Calculations on TaNbNi [Fmmm] with DFT (r2SCAN) yield an enthalpy of formation of -0.21 eV/atom.